Within LDA, skippenite (Bi2Se2Te) is found to have a median energy of optical transitions of 2.135 eV.
Al2TiO5 (Pnnm) (+2% biaxial strain in the (010) plane) was studied in PBEsol (remark: doubtful), where its hole conductivity effective mass (directional harmonic mean) equals 3.437 m_e.
Within MACE-MPA-0 (machine-learned potential), Ag2Sb2MnSe6 (C2/m) is found to have a volume of 24.6 A^3/atom.
Within LAK, CaH2 (Fm-3m) (-0.5% biaxial strain in the (001) plane) is found to have an elastic strain energy of 0.121 meV atom⁻¹ and an average in-plane stress (σxx + σyy)/2 (tensile > 0) of -0.562 GPa.